{"formula": "CNb2Se2", "sg": "#166", "case": "biaxial ε∥ = +2%, (0001) plane", "xc": "rev-vdW-DF2", "remark": "doubtful: the average over energy may be far from the value at the Fermi level itself, and can even change the other way", "density of states within about 0.2 eV of the Fermi level [states/eV per atom]": 0.252}
{"formula": "GaIn3O", "sg": "#221", "xc": "WC", "density of states within about 0.2 eV of the Fermi level [states/eV per atom]": 0.583}
{"formula": "AuCaGaLa", "sg": "#216", "xc": "SCAN+rVV10", "density of states within about 0.2 eV of the Fermi level [states/eV per atom]": 0.569, "mean Fermi velocity [10⁵ m/s]": 5.419}
{"formula": "BaCu2Ni", "sg": "#160", "case": "biaxial ε∥ = -2%, (0001) plane", "xc": "DFT (PBEsol)", "density of states within about 0.2 eV of the Fermi level [states/eV per atom]": 0.569, "mean Fermi velocity [10⁵ m/s]": 4.680, "energy relative to the unstrained cell [meV/atom]": 10.01, "mean in-plane stress, positive in tension [GPa]": -4.068}
{"formula": "Ga4S4SeTe", "sg": "#12", "case": "at 12 GPa", "xc": "HSE06 hybrid DFT", "density of states within about 0.2 eV of the Fermi level [states/eV per atom]": 0.290}
{"formula": "Fe4Pt3", "sg": "#139", "xc": "DFT (PBEsol)", "density of states within about 0.2 eV of the Fermi level [states/eV per atom]": 0.755, "spin polarisation near the Fermi level [%]": -49.15, "largest spin moment on one atom [μB]": 2.864}
{"formula": "LaIr2Zn2", "sg": "I4/mmm", "case": "+3.6% shear strain between [100] and [001]", "xc": "BLYP", "density of states within about 0.2 eV of the Fermi level [states/eV per atom]": 0.430, "energy relative to the unstrained cell [meV/atom]": 1.542, "shear stress [GPa]": 0.622}
{"formula": "CoFe4Si2", "sg": "#166", "case": "same cell size and shape as Fe4CoGe2", "xc": "BEEF-vdW", "density of states within about 0.2 eV of the Fermi level [states/eV per atom]": 0.472, "spin polarisation near the Fermi level [%]": 12.28, "largest spin moment on one atom [μB]": 2.395}